Q: What does HSE06 hybrid DFT give for Be<sub>9</sub>N<sub>8</sub>Sc<sub>2</sub> (P6<sub>3</sub>/mmc)?
A: The computed smallest direct gap is 3.64 eV.

Q: What does HSE06 hybrid DFT give for N-melilite (N<sub>4</sub>O<sub>3</sub>Si<sub>3</sub>Y<sub>2</sub>)?
A: The computed smallest direct gap is 4.80 eV.

Task: estimate the HSE06 hybrid DFT result for Li3AlSb2 (Cmce).
Answer: computed smallest direct gap 1.36 eV and computed electronic band gap E<sub>g</sub> with SOC included 1.16 eV

Task: estimate the HSE06 hybrid DFT result for Be<sub>2</sub>C<sub>2</sub>Si (P4<sub>2</sub>/nmc).
Answer: computed smallest direct gap 1.94 eV

Q: What does r2SCAN+rVV10 give for chalcopyrite AgGaTe<sub>2</sub>?
A: The computed smallest direct gap is 0.78 eV.
As measured, it has a band gap of 1.32 eV (chalcopyrite, 300 K).

Q: What does HSE06 hybrid DFT give for Ca3Zn2As2Se2 (R-3m)?
A: The computed smallest direct gap is 1.67 eV and the computed electronic band gap E<sub>g</sub> with SOC included is 1.56 eV.

Q: What does HSE06 hybrid DFT give for S<sub>4</sub>TaTl<sub>3</sub> (I-43m)?
A: The computed smallest direct gap is 3.37 eV and the computed electronic band gap E<sub>g</sub> with SOC included is 2.74 eV.
Experiment gives it a band gap of 2.6 eV and an optical gap of 2.6 eV (optical transmittance edge).

Task: estimate the HSE06 hybrid DFT result for CuGe2N3 (Cmc21).
Answer: computed smallest direct gap 2.66 eV and computed electronic band gap E<sub>g</sub> with SOC included 2.54 eV